Simulation summary

triclinic FeV(PO4)2F2 in P-1 by r2SCAN+U => electrons per atom (filled shells, O 2p) 5.0, band centre from the valence band top (filled shells, O 2p) -2.96 eV, electrons per atom (filled shells, F 2p) 5.5, band centre from the valence band top (filled shells, F 2p) -4.08 eV